Calculated properties

| Compound | Space group | Case | Functional | Remark | Result | measured |
|---|---|---|---|---|---|---|
| GaSe | - | sheet, +2.25% biaxial strain in its plane | DFT-PBEsol | - | CBM depth below vacuum 4.16 eV | - |
| KCu3O2 | R-3m | - | DFT-PBEsol | - | wavenumber of the lowest-lying optical phonon at the Brillouin zone centre (negative if imaginary) 71.29 cm-1; average ε_∞ 5.229; zero-frequency electronic refractive index (directional average) 2.287 | - |
| ordered Ge0.625Si0.375 | P3m1 | - | DFT-r2SCAN | - | lattice constant a 3.935 Å; c lattice constant 12.92 Å; density 4.286 g/cm3; average nearest-neighbour interatomic distance 2.403 Å | - |
| Cd3Hg3S5Se | P3m1 | - | mBJ | - | directionally averaged hole effective mass (harmonic mean) 0.428 m_e | - |
| HfO2 | C2/m | - | LAK | doubtful | directionally averaged hole effective mass (harmonic mean) 4.755 m_e | - |
| YCo5 | P6/mmm | -0.5% biaxial strain in the (0001) plane | DFT-PBEsol | - | strain component in the direction normal to (0001) 0.397 % | - |
| lonsdaleite Ge | - | +3.6% biaxial strain in the (10-10) plane | DFT-r2SCAN | - | computed electronic band gap 0.00 eV | - |
| B2 CuZr | - | -0.5% uniaxial strain along [110] | DFT-r2SCAN | - | density 7.458 g/cm3; average nearest-neighbour interatomic distance 2.815 Å; minimum first-shell coordination distance d_min of Zr 2.815 Å; maximum first-shell Zr–neighbour separation r_max 2.821 Å; mean transverse strain ε_trans 0.218 % | unstrained CuZr (amorphous): density 7.404 g/cm³ |
| YSc6InN8 | Pmm2 | -0.75% biaxial strain in the (001) plane | DFT-PBE | - | energy difference ΔE with respect to the unstrained lattice 1.953 meV/atom; average in-plane stress (σ_xx + σ_yy)/2 (tensile > 0) -3.236 GPa | - |
| AuAg2Bi2 | Cmce | - | DFT-PBEsol | - | mean atomic volume 22.5 Å³ per atom | - |
| tetragonal Fe2As | - | +1.5% biaxial strain in the (001) plane | DFT-r2SCAN | - | DOS near E_F (about ±0.2 eV) 0.676 states/eV per atom; spin polarisation of the electronic states near the Fermi level -35.09 %; largest single-site spin moment (m_max) 2.923 μ_B | unstrained Fe2As (P4/nmm): ordered moment 1.28 μB (for Fe, 290 K, Fe I site) |
| Zr6MnTe2 | P-62m | -3% biaxial strain in the (10-10) plane | DFT-PBE | - | DOS near E_F (about ±0.2 eV) 0.877 states/eV per atom; spin polarisation of the electronic states near the Fermi level -16.21 %; largest single-site spin moment (m_max) 0.963 μ_B; energy difference ΔE with respect to the unstrained lattice 22.00 meV/atom; average in-plane stress (σ_xx + σ_yy)/2 (tensile > 0) -5.714 GPa | - |